crystal  space group  case  method  remark  result
rutile SnO$_{2}$  P4$_{2}$/mnm  Hg$_\text{Sn}$ defect, charge -1, spin 1/2, about C2h symmetry, nucleus: Sn with 6 O at 1.97 to 2.08 Å, 3.22 Å from the atom with the most spin, mean of 2 alike  hybrid DFT (HSE06)  -  net spin on the atom (in its Voronoi cell) -0.001 electrons; net s spin on the atom (in its PAW sphere) -0.002 electrons; net p spin on the atom (in its PAW sphere) -0.001 electrons; net d spin on the atom (in its PAW sphere) 0.001 electrons
Si  -  (Au$_\text{Si}$–Na$_\text{i}$) defect complex, charge +1, spin 1/2, about Cs symmetry, nucleus: Au with 4 Si at 2.42 to 2.49 Å and 1 Na at 2.68 Å, part of the defect, 2.42 Å from the atom with the most spin  DD-PBE0 on HSE06 geometries  the ground state is unsure  net spin on the atom (in its Voronoi cell) 0.144 electrons
ferroelectric orthorhombic HfO$_{2}$  -  (F$_\text{O}$–La$_\text{Hf}$) defect complex, charge -1, spin 1/2, on the O site with 3 Hf at a mean 2.10 Å, about C1 symmetry, nucleus: Hf with 7 O at 2.03 to 2.26 Å, 5.74 Å from the atom with the most spin  DD-PBE0 on HSE06 geometries  this charge is never the stable one; the electron may be partly the host's own  net spin on the atom (in its Voronoi cell) 0.004 electrons
zircon-type ZrSiO$_{4}$  -  (P$_\text{Si}$–Vac$_\text{O}$) defect complex, charge 0, spin 1/2, about Cs symmetry, nucleus: Zr with 7 O at 2.12 to 2.28 Å, 3.67 Å from the atom with the most spin  PBEsol on HSE06 geometries  -  net spin on the atom (in its Voronoi cell) 0.177 electrons
4H-SiC  -  (Ga$_\text{Si}$–Ga$_\text{Si}$) defect complex, 4H polytype, charge -1, spin 1/2, on the hexagonal site of Si and the hexagonal site of Si, about Cs symmetry, nucleus: Si with 4 C at 1.82 to 1.90 Å, 1.82 Å from the atom with the most spin  hybrid DFT (HSE06)  -  net spin on the atom (in its Voronoi cell) 0.002 electrons; net s spin on the atom (in its PAW sphere) -0.003 electrons; net p spin on the atom (in its PAW sphere) -0.006 electrons; net d spin on the atom (in its PAW sphere) 0.008 electrons
Ge  -  (Ga$_\text{Ge}$–N$_\text{Ge}$) defect complex, at the measured lattice, charge -1, spin 1/2, about C3v symmetry, nucleus: Ga with 1 N at 2.14 Å and 3 Ge at 2.48 Å, part of the defect, 3.4 Å from the atom with the most spin  PBEsol on HSE06 geometries  the cell is far too small for this state; sensitive to the k-mesh  net spin on the atom (in its Voronoi cell) 0.019 electrons
β-Ga$_{2}$O$_{3}$  C2/m  (Ca$_\text{Ga}$–Cl$_\text{O}$) defect complex, charge +1, spin 1/2, on the O site with 3 Ga at a mean 1.91 Å and the Ga site with 6 O at a mean 2.00 Å, about C1 symmetry, nucleus: Ca with 5 O at 2.11 to 2.36 Å and 1 Cl at 2.55 Å, part of the defect, 2.36 Å from the atom with the most spin  r2SCAN on HSE06 geometries  -  net spin on the atom (in its Voronoi cell) -0.004 electrons
ordered Hf$_{0.5}$Zr$_{0.5}$O$_{2}$  Pc  Au$_\text{Hf}$ defect, polar orthorhombic phase, Hf and Zr in alternate (001) planes, charge -2, spin 1/2, about C1 symmetry, nucleus: Zr with 7 O at 2.05 to 2.23 Å, 3.44 Å from the atom with the most spin  PBEsol on HSE06 geometries  -  net spin on the atom (in its Voronoi cell) 0.001 electrons
cubic Y$_{2}$O$_{3}$  Ia-3  (F$_\text{O}$–Ge$_\text{Y}$) defect complex, charge -1, spin 1/2, on the Y site with 6 O at a mean 2.28 Å, about C1 symmetry, nucleus: Y with 1 F at 2.22 Å and 5 O at 2.23 to 2.34 Å, 3.48 Å from the atom with the most spin  hybrid DFT (HSE06)  -  net spin on the atom (in its Voronoi cell) 0.057 electrons; net s spin on the atom (in its PAW sphere) 0.002 electrons; net p spin on the atom (in its PAW sphere) 0.011 electrons; net d spin on the atom (in its PAW sphere) 0.027 electrons; net f spin on the atom (in its PAW sphere) 0.002 electrons
corundum (Al$_{2}$O$_{3}$)  -  (Ga$_\text{Al}$–Cu$_\text{i}$) defect complex, charge 0, spin 1/2, about C3 symmetry, nucleus: Al with 6 O at 1.84 to 1.99 Å, 3.35 Å from the atom with the most spin, mean of 3 alike  DD-PBE0 on HSE06 geometries  this charge is never the stable one  net spin on the atom (in its Voronoi cell) 0.001 electrons
α-quartz SiO$_{2}$  P3$_{2}$21  (Zr$_\text{Si}$–Zr$_\text{Si}$) defect complex, charge +1, spin 1/2, about C1 symmetry, nucleus: Si with 4 O at 1.61 Å, 4.24 Å from the atom with the most spin  PBEsol on HSE06 geometries  -  net spin on the atom (in its Voronoi cell) 0.000 electrons
AlN  -  Ni$_\text{Al}$ defect, charge -1, spin 1, about Cs symmetry, nucleus: Ni with 4 N at 2.01 to 2.03 Å, part of the defect and with the most spin  hybrid DFT (HSE06)  -  net spin on the atom (in its Voronoi cell) 1.717 electrons; net s spin on the atom (in its PAW sphere) 0.007 electrons; net p spin on the atom (in its PAW sphere) 0.025 electrons; net d spin on the atom (in its PAW sphere) 1.621 electrons
HfSiO$_{4}$  I4$_{1}$/amd  Mn$_\text{Hf}$ defect, charge -2, spin 5/2, about D2d symmetry, nucleus: Mn with 8 O at 2.17 to 2.42 Å, part of the defect and with the most spin  PBEsol on HSE06 geometries  -  net spin on the atom (in its Voronoi cell) 4.587 electrons
GaN  -  (Be$_\text{Ga}$–Ca$_\text{Ga}$) defect complex, charge -1, spin 1/2, about C1 symmetry, nucleus: Ga with 4 N at 1.94 to 1.96 Å, 4.46 Å from the atom with the most spin  DD-PBE0 on HSE06 geometries  -  net spin on the atom (in its Voronoi cell) 0.011 electrons
diamond (C)  -  Ag$_\text{C}$ defect, charge +1, spin 1, about C3v symmetry, nucleus: C with 4 C at 1.53 to 1.55 Å, 2.29 Å from the atom with the most spin, mean of 3 alike  r2SCAN on HSE06 geometries  -  net spin on the atom (in its Voronoi cell) 0.028 electrons
hexagonal La$_{2}$O$_{3}$  -  (Zr$_\text{La}$–O$_\text{i}$) defect complex, charge 0, spin 1/2, about Cs symmetry, nucleus: La with 7 O at 2.33 to 2.91 Å, 5.29 Å from the atom with the most spin  hybrid DFT (HSE06)  this charge is never the stable one  net spin on the atom (in its Voronoi cell) 0.000 electrons